Calculated properties

CuAuF6 (space group No. 148) by DFT-r2SCAN -> ΔHf -1.37 eV/atom
ZnScCrS4 (space group No. 74) by DFT-r2SCAN -> ΔHf -1.43 eV/atom
Sc2HfN2 (space group No. 166) by DFT-r2SCAN -> ΔHf -1.68 eV/atom
Ni3In2Se2 (space group R-3m) by DFT-r2SCAN -> ΔHf -0.36 eV/atom